Simulation summary

Task: estimate the G0W0@ωB97X-D3(BJ)//ωB97X-D3(BJ) result for gaseous RhI(CO)2 (name: dicarbonyliodorhodium) (remark: not checked against measurements).
Answer: binding energy of occupied level 13 counted down from the HOMO, degenerate levels counted once 20.5 eV and binding energy of occupied level 14 counted down from the HOMO, degenerate levels counted once 35.8 eV

Task: estimate the G0W0@ωB97X-D3(BJ)//ωB97X-D3(BJ) result for gaseous Ta(NEt)I3 (name: (ethylimido)triiodotantalum) (remark: not checked against measurements).
Answer: binding energy of occupied level 13 counted down from the HOMO, degenerate levels counted once 20.9 eV, binding energy of occupied level 14 counted down from the HOMO, degenerate levels counted once 23.0 eV and binding energy of occupied level 15 counted down from the HOMO, degenerate levels counted once 26.6 eV

Q: What does G0W0@ωB97X-D3(BJ)//ωB97X-D3(BJ) give for gaseous WMe5 (name: pentamethyltungsten) (remark: not checked against measurements)?
A: The binding energy of occupied level 13 counted down from the HOMO, degenerate levels counted once is 22.1 eV.

Task: estimate the G0W0@ωB97X-D3(BJ)//ωB97X-D3(BJ) result for gaseous InF(NH2) (name: amidofluoroindium) (remark: not checked against measurements).
Answer: binding energy of occupied level 13 counted down from the HOMO, degenerate levels counted once 33.9 eV